| Formula | System | Theory | Remark | Switching barrier [meV per formula unit] | Energy of the reversed state relative to the start, with the dopants left in place [meV per formula unit] | Spontaneous polarization (half the charge switched along c) [μC/cm²] |
|---|---|---|---|---|---|---|
| polar orthorhombic (Pca21) Hf0.75Zr0.25O2 with uncompensated vacancies on 1.56% of the O sites | stress-free, one quasi-random Hf24Zr8O63 cell, uniform polarization reversal through the tetragonal structure | LDA | not checked against measurements | 66.2 | 0.8 | 57.6 |